DFT results

NaMg2Zr2N (P-3m1) by DFT-r2SCAN => magnetic moment 0.00 μ_B/atom
orthorhombic Li2MgSeSiTe3 (Pna2_1) by DFT-r2SCAN => E$_{form}$ -0.83 eV/atom